r²SCAN run on alpha-GaN, zinc incorporated on the gallium sublattice neighboring fluorine incorporated on the nitrogen sublattice, charge +1 (remark: such values missed their lab check) finished: ΔE_B(N 1s) relative to the perfect crystal (initial state, mean of 3 atoms 2.5 Å from the defect centre) = 0.03 eV, ΔE_B(N 1s) relative to the perfect crystal (initial state, mean of 3 atoms 3.3 Å from the defect centre) = 0.61 eV, ΔE_B(N 1s) relative to the perfect crystal (initial state, mean of 2 atoms 3.8 Å from the defect centre) = 0.62 eV, ΔE_B(N 1s) relative to the perfect crystal (initial state, mean of 2 atoms 4.1 Å from the defect centre) = 0.59 eV